r2SCAN+rVV10 gives H3SiNMe2 on the clean InAs(110) surface (coverage 0.64 per nm², intact) a shortest adsorbate–surface N–In distance of 2.41 angstrom, a largest change in silicon-nitrogen bond length on adsorption of 0.075 angstrom, a largest change in carbon-nitrogen bond length on adsorption of 0.026 angstrom and a largest change in silicon-hydrogen bond length on adsorption of -0.013 angstrom.
r2SCAN+rVV10 gives SiH2(NHtBu)2 adsorbed on bare In0.5Ga0.5As(110) (coverage 0.51 per nm², intact) (remark: the alloy is an ordered stand-in) a shortest adsorbate–surface N–In distance of 2.51 angstrom, a largest change in silicon-nitrogen bond length on adsorption of 0.079 angstrom, a largest change in carbon-nitrogen bond length on adsorption of 0.058 angstrom and a largest change in silicon-hydrogen bond length on adsorption of 0.018 angstrom.